First-principles data

r2SCAN on r2SCAN+rVV10 geometries run on bare wurtzite ZnO(10-10), F atom (bonded to Mo; F-Mo 1.83 Å; one of 2 alike) of intact adsorbed MoF6, coverage 0.75 per nm² (remark: at best metastable, as a reacted form is lower; a bond of the surface opens; less sure, as electrons probably drifted into a level that the hole pulls down) finished: final-state partial charge on F from Bader analysis, including the charge of the core hole = 0.05 e, ΔN_Bader of the adsorbate (core-hole state minus ground state, overestimates charge transfer) = 0.43
r2SCAN on r2SCAN+rVV10 geometries run on bare (100) face of MgO, F atom (in FN; bonded to N, and to Mg of the surface) of reacted NF3 (split into FN (on Mg and O) and 2 × F (on Mg)), adsorbed at a surface density of 0.71 × 10¹⁴ per cm² (remark: other products may be lower; less sure, as electrons probably drifted into a level that the hole pulls down) finished: final-state partial charge on F from Bader analysis, including the charge of the core hole = 0.07 e, ΔN_Bader of the adsorbate (core-hole state minus ground state, overestimates charge transfer) = 0.37
r2SCAN run on CoSi2 (cobalt disilicide) [Fm-3m], (111) cleavage through a layer of substitutional F on Si sites, fluorite structure, F sheet at 2.05 nm⁻², i.e. 1/4 per planar primitive cell, no net charge, cut through the 1.53 Å interlayer gap, Si outermost on both fracture faces, F present before cleaving finished: QTAIM atomic charge q(F) = -0.72 e, d_min(F-Co) = 2.252 Å, elongation along the sheet normal = -0.01 Å
r2SCAN on r2SCAN+rVV10 geometries run on Ir(111)-(2×2) with 0.25 ML of O in fcc sites, F atom (bonded to C; one of 2 alike) of intact adsorbed CF3, adsorbed at a surface density of 0.98 × 10¹⁴ per cm² (remark: a bond of the surface opens) finished: ground-state partial charge on F from Bader analysis = -0.65 e, final-state partial charge on F from Bader analysis, including the charge of the core hole = 0.05 e, ΔN_Bader of the adsorbate (core-hole state minus ground state, overestimates charge transfer) = 0.38
r2SCAN on r2SCAN+rVV10 geometries run on hydroxylated β-Ga2O3(010) surface with 5.8 terminal and 5.8 bridging OH groups per nm², F atom (in F5W; bonded to W; accepting an H bond from O; one of 4 alike) of the adsorbed product of the step O-H* + WF6 → O-WF5* + HF, adsorbed at a surface density of 0.73 × 10¹⁴ per cm² (remark: the product may have lower forms) finished: ground-state partial charge on F from Bader analysis = -0.64 e, final-state partial charge on F from Bader analysis, including the charge of the core hole = 0.04 e, ΔN_Bader of the adsorbate (core-hole state minus ground state, overestimates charge transfer) = 0.20, highest minus lowest initial-state F 1s core-level shift (CLS) among like atoms = 0.21 eV
r2SCAN on r2SCAN+rVV10 geometries run on Si(100)-(2×1), with one F on each dimer atom, surface F atom (bonded to Si, and to Al of the adsorbate; 0.1 Å above the adsorbate-free surface's top heavy atom) beside intact adsorbed AlMe2Cl, coverage 0.85 per nm² (remark: at best metastable, as a reacted form is lower) finished: ground-state partial charge on F from Bader analysis = -0.91 e, final-state partial charge on F from Bader analysis, including the charge of the core hole = -0.12 e
r2SCAN on r2SCAN+rVV10 geometries run on OH-terminated amorphous HfO2 (6.7 OH nm⁻²), F atom (bonded to Ta; one of 3 alike) of intact adsorbed TaF5, adsorbed at a surface density of 0.84 × 10¹⁴ per cm² (remark: one small patch, and a learned potential made the glass) finished: ground-state partial charge on F from Bader analysis = -0.62 e, final-state partial charge on F from Bader analysis, including the charge of the core hole = 0.06 e, ΔN_Bader of the adsorbate (core-hole state minus ground state, overestimates charge transfer) = 0.26, highest minus lowest initial-state F 1s core-level shift (CLS) among like atoms = 0.32 eV
r2SCAN on r2SCAN+rVV10 geometries run on (101) surface of α-cristobalite SiO2 with a single-silanol density of 4.9 nm⁻², F atom (in F4W; bonded to W; one of 2 alike) of the adsorbed product of the step O-H* + O-WF5* → (O)2WF4* + HF (earlier: WF6 binds at O-H and loses F as HF), adsorbed at a surface density of 0.61 × 10¹⁴ per cm² (remark: the product may have lower forms; less sure, as electrons probably drifted into a level that the hole pulls down) finished: final-state partial charge on F from Bader analysis, including the charge of the core hole = 0.06 e, ΔN_Bader of the adsorbate (core-hole state minus ground state, overestimates charge transfer) = 0.34
r2SCAN run on ZrSiO4 (zirconium orthosilicate) [I4_1/amd], F_{O}–Vac_{O} pair, charge +1, atom: F with 1 Si at 1.78 Å and 2 Zr at 2.28 to 2.48 Å, part of the defect finished: ground-state q_Bader(F) = -0.87 e
r2SCAN on r2SCAN+rVV10 geometries run on α-Al2O3 with a hydroxylated (1-102) facet carrying terminal OH at 4.1 nm⁻² and bridged OH at 4.1 nm⁻², F atom (bonded to Al of the surface; accepting 2 H bonds from O) of reacted HF (split into F (on Al) and H (on O)), adsorbed at a surface density of 0.82 × 10¹⁴ per cm² (remark: other products may be lower) finished: ground-state partial charge on F from Bader analysis = -0.86 e, final-state partial charge on F from Bader analysis, including the charge of the core hole = -0.03 e, ΔN_Bader of the adsorbate (core-hole state minus ground state, overestimates charge transfer) = 0.16
r2SCAN on r2SCAN+rVV10 geometries run on hydroxylated monoclinic ZrO2(-111), with 4.5 bridging OH per nm², F atom (bonded to Zr of the surface) of reacted CF2 (split into CHFO (with OH from the slab, on Zr) and F (on Zr)), coverage 0.75 per nm² (remark: other products may be lower) finished: ground-state partial charge on F from Bader analysis = -0.75 e, final-state partial charge on F from Bader analysis, including the charge of the core hole = 0.00 e, ΔN_Bader of the adsorbate (core-hole state minus ground state, overestimates charge transfer) = 0.27
r2SCAN on r2SCAN+rVV10 geometries run on bare TiO2 anatase (101) surface, F atom (bonded to C, and to Ti of the surface) of intact adsorbed octafluorocyclobutane, adsorbed at a surface density of 0.86 × 10¹⁴ per cm² finished: ground-state partial charge on F from Bader analysis = -0.67 e, final-state partial charge on F from Bader analysis, including the charge of the core hole = 0.04 e, ΔN_Bader of the adsorbate (core-hole state minus ground state, overestimates charge transfer) = 0.06
r2SCAN on r2SCAN+rVV10 geometries run on adsorbate-free Co (0001) facet, F atom (in F5W; bonded to W, and to Co of the surface; F-W 1.95 Å, F-surface Co 2.14 Å; one of 2 alike) of the adsorbed product of the step WF6 → WF5* + F*, adsorbed at a surface density of 1.19 × 10¹⁴ per cm² (remark: the product may have lower forms) finished: ground-state partial charge on F from Bader analysis = -0.66 e, final-state partial charge on F from Bader analysis, including the charge of the core hole = -0.02 e, ΔN_Bader of the adsorbate (core-hole state minus ground state, overestimates charge transfer) = 0.68
r2SCAN on r2SCAN+rVV10 geometries run on bare (10-10) face of GaN, F atom (bonded to Xe) of intact adsorbed XeF2, adsorbed at a surface density of 1.01 × 10¹⁴ per cm² (remark: at best metastable, as a reacted form is lower) finished: ground-state partial charge on F from Bader analysis = -0.55 e
r2SCAN on r2SCAN+rVV10 geometries run on bare (10-10) face of AlN, F atom (bonded to Al of the surface; the lower in binding energy of 2 such; one of 2 alike) of reacted hexafluorobutadiene (split into 3 × F (on Al) and C4F3 (on Al and N)), adsorbed at a surface density of 1.08 × 10¹⁴ per cm² (remark: other products may be lower) finished: ground-state partial charge on F from Bader analysis = -0.86 e, final-state partial charge on F from Bader analysis, including the charge of the core hole = -0.01 e, ΔN_Bader of the adsorbate (core-hole state minus ground state, overestimates charge transfer) = 0.12, highest minus lowest initial-state F 1s core-level shift (CLS) among like atoms = 0.06 eV
r2SCAN on r2SCAN+rVV10 geometries run on adsorbate-free W (110) facet, F atom (bonded to C; one of 3 alike) of intact adsorbed hexafluorobutadiene, adsorbed at a surface density of 0.88 × 10¹⁴ per cm² (remark: at best metastable, as a reacted form is lower) finished: ground-state partial charge on F from Bader analysis = -0.66 e, final-state partial charge on F from Bader analysis, including the charge of the core hole = 0.02 e, ΔN_Bader of the adsorbate (core-hole state minus ground state, overestimates charge transfer) = 0.68, highest minus lowest initial-state F 1s core-level shift (CLS) among like atoms = 0.21 eV
r2SCAN run on quartz-type germanium oxide, F_{O}–Vac_{Ge} pair, charge -1, atom: F with 1 Ge at 1.72 Å, part of the defect finished: ground-state q_Bader(F) = -0.70 e
r2SCAN on r2SCAN+rVV10 geometries run on clean bixbyite In2O3(111) surface, F atom (in F5Mo; bonded to Mo; one of 2 alike) of reacted MoF6 (split into F5MoO (with O from the slab, on In) and F (on In)), adsorbed at a surface density of 0.56 × 10¹⁴ per cm² (remark: other products may be lower) finished: ground-state partial charge on F from Bader analysis = -0.55 e, highest minus lowest initial-state F 1s core-level shift (CLS) among like atoms = 0.05 eV